## hexagonal Ga2PdMg6 (P-62m, hexagonal), wavelength: 300, thickness: 10
DFT-PBEsol results
minimum principal-axis plasma energy ħω_p,min: 5.03 eV
intermediate-to-maximum principal plasma frequency ratio: 0.86
reflectance (300 nm): 76 %
−Re(ε)/Im(ε) at a wavelength of 300 nm: 2.12
L* colour parameter: 91
a*: 0.00